{"formula": "monoclinic GaIn₅Sb₆", "sg": "No. 6", "case": "+2.4% uniaxial deformation along [010]", "xc": "DFT (r2SCAN)", "remark": "doubtful: the gap is so narrow that the bands may be crossed or inverted", "calculated band gap [eV]": 0.07}
{"formula": "tetragonal ZnNiTi₂", "sg": "No. 123", "xc": "MACE-MPA-0 (machine-learned potential)", "elastic tensor component C44 [GPa]": 44.92, "isotropic Poisson ratio (VRH)": 0.378, "longitudinal sound speed in the polycrystalline material [km s⁻¹]": 5.193, "polycrystalline shear wave velocity [km s⁻¹]": 2.299, "Debye characteristic temperature from elastic data [K]": 316.4}
{"formula": "cubic BaFeO3", "sg": "Pm-3m", "xc": "hybrid DFT (HSE06)", "calculated band gap [eV]": 0.00}
{"formula": "trigonal InAlGaN₃", "sg": "No. 156", "xc": "PET-MAD-S 1.6 (machine-learned potential)", "elastic tensor component C44 [GPa]": 118.8, "isotropic Poisson ratio (VRH)": 0.269, "longitudinal sound speed in the polycrystalline material [km s⁻¹]": 7.674, "polycrystalline shear wave velocity [km s⁻¹]": 4.316, "Debye characteristic temperature from elastic data [K]": 662.6}
{"formula": "orthorhombic Sn₂Zn₃Ni₃", "sg": "No. 25", "case": "+2% uniaxial deformation along [001]", "xc": "DFT (PBE)", "distance from nickel to the furthest atom in its first coordination sphere [Å]": 3.317, "average transverse strain [%]": -0.713}
{"formula": "orthorhombic GeSi₂O₆", "sg": "No. 21", "case": "+3% uniaxial deformation along [010]", "xc": "DFT (PBE)", "remark": "doubtful", "reciprocal of the direction-averaged inverse hole effective mass [m0]": 3.140}
{"formula": "rhombohedral CuNi₃WTa", "sg": "No. 160", "xc": "MACE-MPA-0 (machine-learned potential)", "lowest zone-center optical phonon frequency (negative if imaginary) [cm⁻¹]": 50.81}
{"formula": "ordered ZrSe₁.₅S₀.₅", "case": "ultrathin sheet, in-plane strain: -1.5%, biaxial", "xc": "DFT (PBE)", "electron affinity (EA) [eV]": 5.26}
{"formula": "HfNi6Ge3Si3", "sg": "P-6m2", "case": "-0.75% biaxial strain in the (0001) plane", "xc": "DFT (PBEsol)", "ε⊥ (normal to the (0001) plane) [%]": 0.421}
{"formula": "orthorhombic Sn₂FeSr₃Sb", "sg": "No. 64", "xc": "DFT (PBE)", "heat of formation [eV atom⁻¹]": -0.43}
{"formula": "orthorhombic NiFe₃B₄", "sg": "No. 44", "case": "biaxially strained by +2.4% in the (010) plane", "xc": "DFT (PBE)", "density of states within about 0.2 eV of the Fermi energy [states/eV per atom]": 0.515, "spin polarization near the Fermi level [%]": -53.36, "maximum spin magnetic moment on a single atom [Bohr magnetons]": 1.584}
{"formula": "SnSi11", "sg": "Cm", "case": "at 2 GPa", "xc": "DFT (r2SCAN)", "distance from tin to the furthest atom in its first coordination sphere [Å]": 2.553, "volume change [%]": -2.433}